We ran r2SCAN on the point defect Nb_Hf in trigonal HfNiCuIn [No. 164] (substitution level 1/8) and found that its density of states within about 0.4 eV of the Fermi energy is 0.483 states/eV per atom.
When the point defect Mn_Co (6-fold site) in hexagonal Sc3Co2In4 [No. 174] (substitution level 1/6) is calculated with SOGGA11, the density of states within about 0.4 eV of the Fermi energy is 0.624 states/eV per atom, the spin polarization around the Fermi energy is -21.47 %, the total magnetic moment per cell is 3.722 Bohr magnetons and the maximum site-projected spin moment is 3.199 Bohr magnetons.
When the point defect v_W (q = 0) (site 3 of 3) in triclinic W2MoN3 [No. 1] (36-atom cell, chemical potentials of the pure elements) is calculated with PBEsol, the E_f is -1.66 eV.
We ran r2SCAN-L on monoclinic Au8Ga2Sb [No. 12] (remark: doubtful: the k-mesh, or the interpolation on it, may be too coarse) and found that its density of states within about 0.4 eV of the Fermi energy is 0.321 states/eV per atom.
We ran SOGGA on trigonal Cd3HgSe3Te [No. 156] and found that its theoretical HOMO-LUMO gap is 0.000 eV.
When orthorhombic GaBiO4 [No. 65] is calculated with HSE06, the theoretical widest DOS gap near the Fermi level E_F is 1.733 eV and the theoretical HOMO-LUMO gap is 0.774 eV.
We ran vdW-DF3-opt1 on the point defect Te_Ti in tetragonal TiS2 [No. 141] (substitution level 1/8) (remark: doubtful: it includes the strain energy of another functional's geometry) and found that its energy of substitution is 4.47 eV.
When the (11-20) surface of rhombohedral Ca4Ag2InGa [No. 166] (5.2 Å thick layer) is calculated with HSE06 (remark: doubtful: it includes the strain energy of another functional's geometry), the γ_surf is 0.61 J m⁻².
We ran r2SCAN on the point defect Si_Pd (q = 0) (11-fold site) in tetragonal YPd5Si [No. 123] (periodic cell with 28 atoms) and found that its greatest distance moved by any host atom is 0.140 Å.
When SrGaSi [P-6m2] is calculated with HSE06, the density of states within about 0.4 eV of the Fermi energy is 0.300 states/eV per atom.
When Pb substituting for Al (8-fold site) in Rh3CoAl4 [P4/mmm] (1 in 16) is calculated with HSE06 (remark: doubtful), the total magnetic moment per cell is 4.436 Bohr magnetons.
When the (010) surface of SrCuBiS3 [P21/m] (7.9 Å film) is calculated with r2SCAN, the γ_surf is 0.57 J m⁻².
We ran r2SCAN on a neutral Tl interstitial in AgTlS [Pnma] (24-atom cell) and found that its greatest distance moved by any host atom is 2.760 Å.
We ran r2SCAN on the point defect Sc_Zn (q = 0) in cubic Sc3ZnO [No. 221] (40-atom cell, chemical potentials of the pure elements) and found that its E_f is 2.50 eV.
When the (101) surface of LiBiF4 [I41/a] (4.8 Å film) is calculated with HSE06, the γ_surf is 0.40 J m⁻².
When the (10-10) surface of trigonal Fe5Sn [No. 164] (14.2 Å thick layer) is calculated with r2SCAN, the magnetic moment per atom is 2.25 Bohr magnetons per atom.